First-principles data

Ni3IrZn4 (Pmmm) was studied in r²SCAN, where its plasma frequency equals 4.57 eV, its rms Fermi velocity equals 6.18 ×10⁵ m/s, its resistivity times mean free path equals 16.0 ×10⁻¹⁶ Ω m², its lowest plasma frequency equals 4.27 eV, its highest plasma frequency equals 4.87 eV and its resistivity times mean free path along best axis equals 13.0 ×10⁻¹⁶ Ω m².
the potassium copper telluride KCuTe (P6₃/mmc) was studied in r²SCAN+rVV10, where its mean Bader charge (K) equals 0.78 e, its mean Bader charge (Cu) equals 0.06 e and its mean Bader charge (Te) equals -0.84 e.
Within r²SCAN+rVV10, the gold tantalum selenide AuTa₂Se₆ (C2/m) is found to have a permittivity at 633 nm (ε1) of 12 and a permittivity at 633 nm (ε2) of 7.7.
the cesium beryllium sulfide Cs₂Be₃S₄ (Ibam) was studied in r²SCAN shifted to the HSE06 gap, where its onset of direct absorption at 1 per μm equals 4.74 eV, its computed onset above band gap equals 0.79 eV, its onset of direct absorption at 10 per μm equals 5.74 eV, its direct absorption at 589 nm equals 0.00 per μm and its efficiency of an ideal solar cell 0.5 μm thick by direct absorption equals 0.0 %.